When sulfur-site arsenic (site 2 of 4) in Cd8S4SeTe3 (Pm) (1 in 8) is calculated with MACE-MPA-0 (machine-learned potential), the substitution energy is 1.15 eV.
When silicon-site palladium (12-fold site) in titanium disilicide (C2/c) (1 in 20) is calculated with rSCAN (remark: doubtful: it includes the strain energy of another functional's geometry), the substitution energy is 0.12 eV.
When aluminum-site rhenium in chalcopyrite copper aluminum ditelluride (1 in 8) is calculated with SevenNet-0 (machine-learned potential), the substitution energy is 2.83 eV.
We ran AM05 on rhodium-site iridium in PtRhV6 (Pm-3) (1 in 4) (remark: doubtful: it includes the strain energy of another functional's geometry) and found that its substitution energy is -0.68 eV.